First-principles data

## TiSi3C4 [P3m1], +0.8% uniaxial strain along [0001]
r2SCAN meta-GGA results
energy relative to the unstrained cell: 0.961 meV/atom
uniaxial stress, positive in tension: 3.569 GPa

## monoclinic Cs5H3F2 [C2/m, monoclinic], (001) plane strained biaxially by +1.2%
GGA-PBEsol results
static permittivity: 10.6

## tetragonal B2CS [I-42d, tetragonal]
GGA-PBEsol results
bulk modulus: 222 GPa

## PtZn2 [P-3m1]
PBEsol+SOC results
remark: doubtful
mean Fermi velocity: 7.530 10⁵ m/s

## monoclinic In2ScAsS3 [Cm, monoclinic]
GGA-PBEsol results
remark: doubtful
hole mass (harmonic mean over directions): 0.386 m_e

## trigonal MgZnO2 [P3m1, trigonal], under uniaxial strain of +4.5% in the [0001] direction
rigid-ion Morse (force field) results
energy relative to the unstrained cell: 6.703 meV/atom
uniaxial stress, positive in tension: 4.588 GPa

## trigonal ZnHfN2 [P3m1, trigonal]
GW (G0W0 from r2SCAN) results
calculated band gap: 3.29 eV

## CdHg3SeTe3 [Amm2]
HSE06 hybrid DFT results
volume: 33.7 Å³/atom

## SnZn4Te5 [P3m1]
r2SCAN+rVV10 results
energy of formation: -0.39 eV/atom

## trigonal sulfur [P3221, trigonal]
DFT-LDA results
remark: doubtful: it relaxed to a cell whose proportions differ from the given one's by over 8%
lowest optical phonon at the zone centre (negative if imaginary): 23.22 cm⁻¹

## orthorhombic SrAu2PdGe [Imm2, orthorhombic]
PET-MAD-S 1.6 (machine-learned potential) results
remark: doubtful: it relaxed to a cell whose proportions differ from the given one's by over 8%
shear modulus (Hill average): 9.95 GPa
Young's modulus (Hill average): 28.73 GPa
Poisson's ratio (Hill average): 0.444
longitudinal speed of sound in a polycrystal: 3.094 km/s
transverse speed of sound in a polycrystal: 0.985 km/s
elastic Debye temperature: 120.3 K

## InSn [P4/mmm], at 1 GPa
GGA-PBEsol results
lattice constant a: 3.164 Å
lattice constant c: 5.118 Å
density: 7.569 g/cm³
mean distance to the nearest neighbour: 3.164 Å
shortest distance from Sn to its first shell of neighbours: 3.164 Å
longest distance from Sn to its first shell of neighbours: 3.399 Å

## Cs2HfBr5I [I4mm], +2% uniaxial strain along [110], other dimensions held
GGA-PBEsol results
remark: without LO-TO splitting
top optical phonon: 194 cm-1

## tetragonal Y5Ag [P4/mmm, tetragonal]
GGA-PBEsol results
bulk modulus: 48 GPa

## IrGe2 [Fm-3m]
HSE06 hybrid DFT results
volume: 17.1 Å³/atom

## cubic Ru7Rh [Fm-3m, cubic]
OFR2 results
volume: 13.5 Å³/atom

## monoclinic ZrSc2Fe3Pt6 [C2/m, monoclinic]
SCAN+rVV10 results
remark: doubtful: it includes the strain energy of another functional's geometry
energy of mixing from ScFePt2 and ZrFePt2 in the P4/mmm structure: -11.88 meV/atom

## tetragonal Zr4Ta4Se3S [I4mm, tetragonal]
r2SCAN+D3(BJ) results
remark: without LO-TO splitting
top optical phonon: 333 cm-1

## trigonal Hg3SSe2 [P3m1, trigonal]
MACE-MPA-0 (machine-learned potential) results
energy of formation: -0.18 eV/atom

## hexagonal CsScO2 [P63/mmc, hexagonal]
RS-DDH results
calculated smallest direct gap: 4.898 eV

## monoclinic HfH2SeS [C2/m, monoclinic]
rVV10 results
shear modulus (Hill average): 12.97 GPa
Young's modulus (Hill average): 31.71 GPa
energy of mixing from HfH2Se2 and HfH2S2 in the C2/m structure: 0.254 meV/atom
Poisson's ratio (Hill average): 0.223
longitudinal speed of sound in a polycrystal: 2.734 km/s
transverse speed of sound in a polycrystal: 1.633 km/s

## trigonal RbSnSb [P3m1, trigonal]
GGA-PBEsol results
remark: doubtful: the gap is so narrow that the bands may be inverted
hole mass (harmonic mean over directions): 0.195 m_e

## AlPt2Si2 [C2/m]
HSE12 results
calculated band gap: 0.00 eV

## B20 ruthenium monosilicide, under uniaxial strain of -1.5% in the [001] direction
rVV10 results
energy relative to the unstrained cell: 1.658 meV/atom
uniaxial stress, positive in tension: -2.679 GPa